Relaxed structures from a DFT study of NiSi2 (Fm-3m); fluorite-type structure, in tension along [110]

They can include metastable forms, forms that only their symmetry keeps from distorting, and reference structures, such as a clean host or a free molecule. Many lattices were held, and may come from another functional.

The crystal (NiSi2), relaxed in r2SCAN with its tensile strain held at 1% and its other strains free:
{"group": "Immm", "cell": {"a": 3.812, "b": 3.845, "c": 5.342}, "sites": [["Ni", "2a", 0, 0, 0], ["Si", "4j", 0, 0.5, 0.249]]}

The crystal (NiSi2), relaxed in r2SCAN with its tensile strain held at 2.5% and its other strains free:
{"group": "Immm", "cell": {"a": 3.817, "b": 3.902, "c": 5.28}, "sites": [["Ni", "2a", 0, 0, 0], ["Si", "4j", 0, 0.5, 0.2476]]}

The crystal (NiSi2), relaxed in r2SCAN with its tensile strain held at 5% and its other strains free:
{"group": "Immm", "cell": {"a": 3.81, "b": 3.997, "c": 5.201}, "sites": [["Ni", "2a", 0, 0, 0], ["Si", "4j", 0, 0.5, 0.2449]]}

The crystal (NiSi2), relaxed in r2SCAN with its tensile strain held at 7.5% and its other strains free:
{"group": "Immm", "cell": {"a": 3.797, "b": 4.092, "c": 5.138}, "sites": [["Ni", "2a", 0, 0, 0], ["Si", "4j", 0, 0.5, 0.2425]]}

The crystal (NiSi2), relaxed in r2SCAN with its tensile strain held at 10% and its other strains free:
{"group": "Immm", "cell": {"a": 3.786, "b": 4.188, "c": 5.097}, "sites": [["Ni", "2a", 0, 0, 0], ["Si", "4j", 0, 0.5, 0.2407]]}

The crystal (NiSi2), relaxed in r2SCAN with its tensile strain held at 12.5% and its other strains free:
{"group": "Immm", "cell": {"a": 3.771, "b": 4.283, "c": 5.072}, "sites": [["Ni", "2a", 0, 0, 0], ["Si", "4j", 0, 0.5, 0.2391]]}

The crystal (NiSi2), relaxed in r2SCAN with its tensile strain held at 15% and its other strains free:
{"group": "Immm", "cell": {"a": 3.757, "b": 4.378, "c": 5.056}, "sites": [["Ni", "2a", 0, 0, 0], ["Si", "4j", 0, 0.5, 0.2378]]}

The crystal (NiSi2), relaxed in r2SCAN with its tensile strain held at 17.5% and its other strains free:
{"group": "Immm", "cell": {"a": 3.745, "b": 4.473, "c": 5.044}, "sites": [["Ni", "2a", 0, 0, 0], ["Si", "4j", 0, 0.5, 0.2367]]}

The crystal (NiSi2), relaxed in r2SCAN with its tensile strain held at 20% and its other strains free:
{"group": "Immm", "cell": {"a": 3.729, "b": 4.568, "c": 5.039}, "sites": [["Ni", "2a", 0, 0, 0], ["Si", "4j", 0, 0.5, 0.2357]]}

The crystal (NiSi2), relaxed in r2SCAN with its tensile strain held at 25% and its other strains free:
{"group": "Immm", "cell": {"a": 3.625, "b": 4.759, "c": 5.111}, "sites": [["Ni", "2a", 0, 0, 0], ["Si", "4j", 0, 0.5, 0.2292]]}

The crystal (NiSi2), relaxed in r2SCAN with its tensile strain held at 22.5% and its other strains free:
{"group": "Immm", "cell": {"a": 3.694, "b": 4.663, "c": 5.055}, "sites": [["Ni", "2a", 0, 0, 0], ["Si", "4j", 0, 0.5, 0.2334]]}

The crystal (NiSi2), relaxed in r2SCAN with its tensile strain held at 27.5% and its other strains free:
{"group": "Immm", "cell": {"a": 3.376, "b": 4.854, "c": 5.358}, "sites": [["Ni", "2a", 0, 0, 0], ["Si", "4j", 0, 0.5, 0.216]]}

The crystal (NiSi2), relaxed in PBEsol with its tensile strain held at 1% and its other strains free:
{"group": "Immm", "cell": {"a": 3.816, "b": 3.851, "c": 5.351}, "sites": [["Ni", "2a", 0, 0, 0], ["Si", "4j", 0, 0.5, 0.2489]]}

The crystal (NiSi2), relaxed in PBEsol with its tensile strain held at 2.5% and its other strains free:
{"group": "Immm", "cell": {"a": 3.818, "b": 3.909, "c": 5.293}, "sites": [["Ni", "2a", 0, 0, 0], ["Si", "4j", 0, 0.5, 0.2473]]}

The crystal (NiSi2), relaxed in PBEsol with its tensile strain held at 5% and its other strains free:
{"group": "Immm", "cell": {"a": 3.808, "b": 4.004, "c": 5.215}, "sites": [["Ni", "2a", 0, 0, 0], ["Si", "4j", 0, 0.5, 0.2445]]}

The crystal (NiSi2), relaxed in PBEsol with its tensile strain held at 7.5% and its other strains free:
{"group": "Immm", "cell": {"a": 3.799, "b": 4.099, "c": 5.145}, "sites": [["Ni", "2a", 0, 0, 0], ["Si", "4j", 0, 0.5, 0.2423]]}

The crystal (NiSi2), relaxed in PBEsol with its tensile strain held at 10% and its other strains free:
{"group": "Immm", "cell": {"a": 3.78, "b": 4.195, "c": 5.109}, "sites": [["Ni", "2a", 0, 0, 0], ["Si", "4j", 0, 0.5, 0.2403]]}

The crystal (NiSi2), relaxed in PBEsol with its tensile strain held at 12.5% and its other strains free:
{"group": "Immm", "cell": {"a": 3.763, "b": 4.29, "c": 5.081}, "sites": [["Ni", "2a", 0, 0, 0], ["Si", "4j", 0, 0.5, 0.2386]]}

The crystal (NiSi2), relaxed in PBEsol with its tensile strain held at 15% and its other strains free:
{"group": "Immm", "cell": {"a": 3.745, "b": 4.385, "c": 5.065}, "sites": [["Ni", "2a", 0, 0, 0], ["Si", "4j", 0, 0.5, 0.2372]]}

The crystal (NiSi2), relaxed in PBEsol with its tensile strain held at 17.5% and its other strains free:
{"group": "Immm", "cell": {"a": 3.727, "b": 4.481, "c": 5.058}, "sites": [["Ni", "2a", 0, 0, 0], ["Si", "4j", 0, 0.5, 0.236]]}

The crystal (NiSi2), relaxed in PBEsol with its tensile strain held at 20% and its other strains free:
{"group": "Immm", "cell": {"a": 3.704, "b": 4.576, "c": 5.06}, "sites": [["Ni", "2a", 0, 0, 0], ["Si", "4j", 0, 0.5, 0.2346]]}

The crystal (NiSi2), relaxed in PBEsol with its tensile strain held at 25% and its other strains free:
{"group": "Immm", "cell": {"a": 3.381, "b": 4.767, "c": 5.367}, "sites": [["Ni", "2a", 0, 0, 0], ["Si", "4j", 0, 0.5, 0.2171]]}

The crystal (NiSi2), relaxed in PBEsol with its tensile strain held at 22.5% and its other strains free:
{"group": "Immm", "cell": {"a": 3.615, "b": 4.671, "c": 5.136}, "sites": [["Ni", "2a", 0, 0, 0], ["Si", "4j", 0, 0.5, 0.2292]]}

The crystal (NiSi2), relaxed in PBEsol with its tensile strain held at 24.37% and its other strains free:
{"group": "Immm", "cell": {"a": 3.538, "b": 4.743, "c": 5.203}, "sites": [["Ni", "2a", 0, 0, 0], ["Si", "4j", 0, 0.5, 0.2249]]}

The crystal (NiSi2), relaxed in PBEsol with its tensile strain held at 23.19% and its other strains free:
{"group": "Immm", "cell": {"a": 3.589, "b": 4.698, "c": 5.157}, "sites": [["Ni", "2a", 0, 0, 0], ["Si", "4j", 0, 0.5, 0.2277]]}

The crystal (NiSi2), relaxed in PBEsol with its tensile strain held at 23.75% and its other strains free:
{"group": "Immm", "cell": {"a": 3.554, "b": 4.719, "c": 5.195}, "sites": [["Ni", "2a", 0, 0, 0], ["Si", "4j", 0, 0.5, 0.2257]]}

The crystal (NiSi2), relaxed in RPBE with its tensile strain held at 1% and its other strains free:
{"group": "Immm", "cell": {"a": 3.873, "b": 3.91, "c": 5.433}, "sites": [["Ni", "2a", 0, 0, 0], ["Si", "4j", 0, 0.5, 0.2488]]}

The crystal (NiSi2), relaxed in RPBE with its tensile strain held at 2.5% and its other strains free:
{"group": "Immm", "cell": {"a": 3.875, "b": 3.968, "c": 5.376}, "sites": [["Ni", "2a", 0, 0, 0], ["Si", "4j", 0, 0.5, 0.2471]]}

The crystal (NiSi2), relaxed in RPBE with its tensile strain held at 5% and its other strains free:
{"group": "Immm", "cell": {"a": 3.87, "b": 4.065, "c": 5.291}, "sites": [["Ni", "2a", 0, 0, 0], ["Si", "4j", 0, 0.5, 0.2444]]}

The crystal (NiSi2), relaxed in RPBE with its tensile strain held at 7.5% and its other strains free:
{"group": "Immm", "cell": {"a": 3.86, "b": 4.161, "c": 5.224}, "sites": [["Ni", "2a", 0, 0, 0], ["Si", "4j", 0, 0.5, 0.2421]]}

The crystal (NiSi2), relaxed in RPBE with its tensile strain held at 10% and its other strains free:
{"group": "Immm", "cell": {"a": 3.843, "b": 4.258, "c": 5.18}, "sites": [["Ni", "2a", 0, 0, 0], ["Si", "4j", 0, 0.5, 0.2401]]}

The crystal (NiSi2), relaxed in RPBE with its tensile strain held at 12.5% and its other strains free:
{"group": "Immm", "cell": {"a": 3.828, "b": 4.355, "c": 5.148}, "sites": [["Ni", "2a", 0, 0, 0], ["Si", "4j", 0, 0.5, 0.2383]]}

The crystal (NiSi2), relaxed in RPBE with its tensile strain held at 15% and its other strains free:
{"group": "Immm", "cell": {"a": 3.81, "b": 4.452, "c": 5.133}, "sites": [["Ni", "2a", 0, 0, 0], ["Si", "4j", 0, 0.5, 0.2369]]}

The crystal (NiSi2), relaxed in RPBE with its tensile strain held at 17.5% and its other strains free:
{"group": "Immm", "cell": {"a": 3.794, "b": 4.549, "c": 5.117}, "sites": [["Ni", "2a", 0, 0, 0], ["Si", "4j", 0, 0.5, 0.2356]]}

The crystal (NiSi2), relaxed in RPBE with its tensile strain held at 20% and its other strains free:
{"group": "Immm", "cell": {"a": 3.764, "b": 4.645, "c": 5.123}, "sites": [["Ni", "2a", 0, 0, 0], ["Si", "4j", 0, 0.5, 0.2337]]}

The crystal (NiSi2), relaxed in RPBE with its tensile strain held at 25% and its other strains free:
{"group": "Immm", "cell": {"a": 3.489, "b": 4.839, "c": 5.385}, "sites": [["Ni", "2a", 0, 0, 0], ["Si", "4j", 0, 0.5, 0.2183]]}

The crystal (NiSi2), relaxed in RPBE with its tensile strain held at 23.75% and its other strains free:
{"group": "Immm", "cell": {"a": 3.646, "b": 4.79, "c": 5.224}, "sites": [["Ni", "2a", 0, 0, 0], ["Si", "4j", 0, 0.5, 0.2265]]}

The crystal (NiSi2), relaxed in RPBE with its tensile strain held at 22.5% and its other strains free:
{"group": "Immm", "cell": {"a": 3.694, "b": 4.742, "c": 5.18}, "sites": [["Ni", "2a", 0, 0, 0], ["Si", "4j", 0, 0.5, 0.2294]]}
